Calculated properties

Q: What does HSE06 on r2SCAN+rVV10 geometries give for polar orthorhombic (Pca21) Hf0.5Zr0.5O2 with Ga on 12.5% of the cation sites and compensating vacancies on 3.12% of the O sites ((001) film at 0% biaxial strain, one quasi-random Hf14Zr14Ga4O62 cell, uniform polarization reversal with oxygen crossing the cation planes, through Pbcm) (remark: not checked against measurements; includes an atom's hop to another site)?
A: The switching barrier is 174.3 meV per formula unit.

Task: estimate the LDA result for Si-doped polar orthorhombic Hf$_{0.25}$Zr$_{0.75}$O$_{2}$ (Pca2₁) with Si on 6.25% of cation sites (stress-free, single Zr$_{23}$Hf$_{7}$Si$_{2}$O$_{64}$ special quasirandom structure, lowest-barrier path found without constraints for polarization reversal in 32 formula units) (remark: not checked against measurements; a more distorted form of the stress-free polar phase is lower; the path passes a structure below both polar states).
Answer: switching barrier 6.0 meV per formula unit

Q: What does LDA give for wurtzite Al0.75Sc0.25N with As on 4.17% of the anion sites (stress-free, one quasi-random Al36Sc12N46As2 cell, lowest unconstrained path found for polarization reversal in 48 formula units) (remark: not checked against measurements)?
A: The switching barrier is 79.6 meV per formula unit.

Q: What does r²SCAN give for the polar Pca2₁ phase of ZrO$_{2}$ with 9.38 cat.% Sc and 9.38 cat.% V (fully relaxed, one Zr$_{26}$Sc$_{3}$V$_{3}$O$_{64}$ SQS, uniform shift-across (SA) switching path through Pbcm, O passing through the cation planes) (remark: not checked against measurements)?
A: The switching barrier is 122.2 meV per formula unit, the energy of the reversed state relative to the start, with the dopants left in place is -0.9 meV per formula unit and the spontaneous polarization (half the charge switched along c) is 79.1 μC/cm².

Task: estimate the HSE06 on r2SCAN+rVV10 geometries result for polar orthorhombic (Pca21) Hf0.5Zr0.5O2 with Ca on 6.25% of the cation sites and compensating vacancies on 3.12% of the O sites ((111) film at -2% biaxial strain, one quasi-random Hf15Zr15Ca2O62 cell, lowest unconstrained path found for polarization reversal in 32 formula units) (remark: not checked against measurements).
Answer: switching barrier 17.5 meV per formula unit

Q: What does LDA give for polar orthorhombic (Pca21) ZrO2 with Sn on 6.25% of the cation sites ((111) film at -2% biaxial strain, one quasi-random Zr30Sn2O64 cell, uniform polarization reversal with the polar and spacer layers swapping roles) (remark: not checked against measurements)?
A: The switching barrier is 31.1 meV per formula unit, the energy of the reversed state relative to the start, with the dopants left in place is 0.0 meV per formula unit and the spontaneous polarization (half the charge switched along c) is 59.9 μC/cm².

Task: estimate the HSE06 on r2SCAN+rVV10 geometries result for polar orthorhombic (Pca21) Hf0.5Zr0.5O2 with Cr on 12.5% of the cation sites and compensating vacancies on 3.12% of the O sites (stress-free, one quasi-random Hf14Zr14Cr4O62 cell, uniform polarization reversal with the polar and spacer layers swapping roles) (remark: not checked against measurements).
Answer: switching barrier 24.8 meV per formula unit

Task: estimate the LDA result for Zn-Ti co-doped wurtzite AlN with 8.33% Zn and 8.33% Ti on the cation sites ((0001) thin film, in-plane biaxial strain +2%, one Al$_{40}$Zn$_{4}$Ti$_{4}$N$_{48}$ quasirandom supercell, homogeneous ferroelectric switching along the path through the planar h-BN-like configuration) (remark: not checked against measurements).
Answer: switching barrier 189.0 meV per formula unit, energy of the reversed state relative to the start, with the dopants left in place 2.1 meV per formula unit and spontaneous polarization (half the charge switched along c) 120.3 μC/cm²